Calculations on an O vacancy (charge +1) in amorphous InGaZnO$_4$ with a low mass density of 4.75 g cm⁻³ with LAK on r2SCAN geometries (remark: not checked against measurements; a learned potential made the glass; such forms are almost never the stable ones; some sites may ionize in a larger cell) yield an average overall EPR linewidth (standard deviation) from In, Ga and H hyperfine interactions for 31 sites of 262.3 mT, a square root of the second central moment of the full In, Ga and H EPR hyperfine pattern, minimum over 31 sites of 51.2 mT, a standard deviation σ of the entire electron paramagnetic resonance spectrum due to indium, gallium and hydrogen hyperfine splittings, largest of 31 sites of 700.3 mT and a 1σ scatter over 31 sites in the square root of the second central moment of the full ESR spectrum from In, Ga and H hyperfine splittings of 163.2 mT.